Tl2PbCdTe4 [I-42m] by HSEsol -> density 8.03 g/cm³, energy above competing phases 88 meV/atom